First-principles data

* ordered Hf<sub>0.5</sub>Zr<sub>0.5</sub>O<sub>2</sub> (Cmmm, #65), W<sub>Zr</sub> defect: DFT-r2SCAN nearest-neighbor W-O distance (charge state -3) 2.05 angstrom, W displacement from the ideal lattice site, charge state -3 0.25 angstrom